PBEsol run on lanthanum nickel gallium silicide La2NiGaSi2 [Imm2, #44], (0 1 0) face, film thickness 6.3 Å finished: E_surf = 1.46 J m⁻²
SOGGA run on Ti-Co compound TiCo [Pnma, #62], (0 1 0) face, film thickness 12.2 Å finished: workfunction = 4.40 eV
MVS run on strontium copper oxide SrCu2O3 [P2/m, #10] finished: density of electronic states g(E) within roughly 0.4 eV on either side of the Fermi level = 0.297 states/eV per atom
HSE06 run on 8H-SiC, iron incorporated on the silicon sublattice (site 1 of 4), dopant: Fe, 3.12% finished: calculated widest gap in the density of states around EF = 2.431 eV, calculated energy of the lowest unoccupied state relative to the highest occupied state = 2.431 eV; vs experiment: undoped SiC (8H, P63mc): band gap 2.86 eV (indirect, exciton gap)